Computed values

HSE03+SOC gives Sc₂SiTe [R3̄m] a calculated band gap of 0.00 eV.
DFT-HSE06 gives AuSn₂Bi₃ [Cc] a calculated band gap of 0.00 eV.
DFT-PBEsol predicts that ordered K₀.₅Na₀.₅Mg₀.₂₅Zn₀.₇₅P [Fmm2] (uniaxial [100] strain of +1%) has a calculated band gap of 0.86 eV.
HSE06+D3(BJ) predicts that KSeS₇ [Cm] has a calculated band gap of 0.00 eV.